Compound  Case  Method  r(B-H) (center to ligand) [Å]  B–N distance [Å]  θ_H-B-H [degrees]  Angle H-B-N [degrees]
gaseous BH2(NH2)⁺  doublet, cation of: aminoborane  ωB97X-D3(BJ)  1.200  1.451  124  118